Calculations on NaLiYScSeS3 in R-3m with Meep, on r²SCAN with the gap of HSE06 yield a wire grid's extinction ratio at 193 nm of 51.2 dB and a wire grid's transmittance at 193 nm of 27 %.